Simulation summary

InAl5N5As (P3m1), Si substituting for In, 1 in 4; GGA-PBEsol; average DOS within approximately ±0.4 eV of the Fermi level: 0.097 states/eV per atom
CuMn₂Se₄ (No. 227), neutral Se antisite on the Cu site, simulation box of 28 atoms; GAM; average DOS within approximately ±0.4 eV of the Fermi level: 0.384 states/eV per atom; spin polarisation of the electronic states near the Fermi level: 81.33 %; total magnetization of the cell: 29 μB; maximum local spin moment: 3.941 μB
ScFeAl₅ (No. 123), substitutional Mo impurity at the Fe site, 1 of 4 replaced; GGA-PBEsol; average DOS within approximately ±0.4 eV of the Fermi level: 0.480 states/eV per atom
HfPtNi₄ (No. 216), substitutional Cu impurity at the Pt site, 1 of 4 replaced; r²SCAN; average DOS within approximately ±0.4 eV of the Fermi level: 0.940 states/eV per atom
IrPt₁₁Ag₄ (No. 40), two widely spaced dopants; TM; average DOS within approximately ±0.4 eV of the Fermi level: 0.872 states/eV per atom
Fr2AlSb2 (C2/c); mBEEF (remark: doubtful: the average over energy may be far from the value at the Fermi level itself, and can even change the other way); average DOS within approximately ±0.4 eV of the Fermi level: 0.784 states/eV per atom
IrCo7 (Fm-3m); HSE; average DOS within approximately ±0.4 eV of the Fermi level: 0.244 states/eV per atom; spin polarisation of the electronic states near the Fermi level: -37.59 %; maximum local spin moment: 2.121 μB
Ba₃Fe₂InO₉ (No. 164), substitutional Ga impurity at the Fe site, 1 of 4 replaced; HISS; average DOS within approximately ±0.4 eV of the Fermi level: 0.168 states/eV per atom; spin polarisation of the electronic states near the Fermi level: 23.46 %; total magnetization of the cell: 9 μB; maximum local spin moment: 3.273 μB
In₄Sn₅ (No. 139), neutral vacancy on the Sn sublattice (next to 8 In and 4 Sn), simulation box of 27 atoms; BEEF-vdW; average DOS within approximately ±0.4 eV of the Fermi level: 0.496 states/eV per atom
V₂CoAl (No. 139), neutral vacancy on the Al sublattice, simulation box of 32 atoms; GGA-PBEsol; average DOS within approximately ±0.4 eV of the Fermi level: 0.944 states/eV per atom; spin polarisation of the electronic states near the Fermi level: 1.59 %; total magnetization of the cell: 1.896 μB; maximum local spin moment: 0.414 μB
V₂MoMn (No. 225), substitutional Zn impurity at the Mn site, 1 of 8 replaced; HSE; average DOS within approximately ±0.4 eV of the Fermi level: 0.474 states/eV per atom
Ca₃Ni₂Zn₂Sb₄ (No. 164), neutral vacancy on the Sb sublattice (4-fold site), simulation box of 33 atoms; MGGAC; average DOS within approximately ±0.4 eV of the Fermi level: 0.465 states/eV per atom
TiTaRu₂ (No. 65), neutral vacancy on the Ru sublattice (8-fold site), simulation box of 24 atoms; r2SCAN+SOC; average DOS within approximately ±0.4 eV of the Fermi level: 0.632 states/eV per atom
In₅Al (No. 69), substitutional Ge impurity at the Al site, 1 of 4 replaced; HSE; average DOS within approximately ±0.4 eV of the Fermi level: 0.394 states/eV per atom
A15 V₃Sn (No. 223), substitutional Mo impurity at the vanadium site, x_Mo = 16.7%; GGA-PBEsol; average DOS within approximately ±0.4 eV of the Fermi level: 1.182 states/eV per atom
Zr6IrSb2 (P-62m); HISS+SOC; average DOS within approximately ±0.4 eV of the Fermi level: 0.511 states/eV per atom